Al2SiO5 in Cmcm / r2SCAN (remark: doubtful: it includes the strain energy of another functional's geometry) / energy relative to the P-1 phase 109.4 meV atom⁻¹